Computed values

ZnHfN$_2$ (#122) by MACE-MPA-0 (machine-learned potential) -> mean atomic volume 14 Å³/atom
SrZrO$_3$ (#15), (0 0 1) slab, film 11.1 angstroms in thickness by optB88-vdW -> EA 1.5 eV
ordered MoVS$_{1.5}$Se$_{2.5}$ (#6), niobium substituting for molybdenum (next to 4 S and 2 Se), substituted fraction x = 1/4 by rVV10 -> DOS within ~0.4 eV of E$_F$ 0.607 states/eV per atom, near-E$_F$ spin polarization -1.76 %, net spin magnetic moment per cell 0.778 Bohr magnetons, maximum spin magnetic moment on a single atom 0.282 Bohr magnetons
HfZrTi4N6 (P3m1), O substituting for N (site 2 of 6), 1 in 24 by DFT-PBEsol -> substitutional energy -1.3 eV
ordered ZrSe$_{0.25}$S$_{1.75}$ (#160) by r2SCANh (remark: doubtful: it includes the strain energy of another functional's geometry) -> ZrS$_2$–ZrSe$_2$ mixing energy (Fd$\bar{3}$m endmembers as reference) 0.707 meV atom⁻¹
Ti$_4$RhAg, (110)-oriented slab, thickness ≈ 8 Å, Au substituted for the outermost Rh by DFT-HSE06 -> magnetic moment 0.3 μB per atom
Mo3Rh5 (Amm2), neutral Rh vacancy (site 2 of 3), 32-atom cell by r2SCAN+rVV10 -> DOS within ~0.4 eV of E$_F$ 0.788 states/eV per atom
Cs$_2$CaI$_4$ (#139) by SevenNet-0 (machine-learned potential) (remark: without LO-TO splitting) -> highest-frequency Γ mode without LO–TO splitting 153 cm^-1
SrMgTiPt$_2$ (#119), (1 0 0) slab, film 4.3 angstroms in thickness by r2SCAN+SOC -> work function 3.1 eV
Hf$_5$TiCuTe$_2$ (#38) by PET-OMAD-S (machine-learned potential) -> E$_f$ -0.4 eV per atom
FeSeS (#14), neutral sulfur self-interstitial, supercell size: 24 atoms by SCAN -> computed maximum bandgap in the neighbourhood of the Fermi energy 0.830 eV, computed gap between the highest occupied and lowest unoccupied levels 0.830 eV
ordered In$_{0.75}$Al$_{0.25}$N (#38), neutral oxygen interstitial defect, 32 atoms per supercell, pure elements as reference by DFT-PBEsol -> energy of formation -0.4 eV
Ba$_2$Pt$_6$GeAs (#166), phosphorus substituting for arsenic, substituted fraction x = 1/4 by DFT-HSE06 -> DOS within ~0.4 eV of E$_F$ 0.282 states/eV per atom
Nb$_2$IrPdSi$_2$ (#26), arsenic substituting for silicon (site 1 of 2), substituted fraction x = 1/8 by DFT-HSE06 -> substitutional energy 0.9 eV
MgAgP (#216) by DFT-r2SCAN -> E$_f$ -0.4 eV per atom
β-WB (#63), vanadium substituting for tungsten, substituted fraction x = 1/14 by mBEEF (remark: doubtful: it includes the strain energy of another functional's geometry) -> substitutional energy -1.5 eV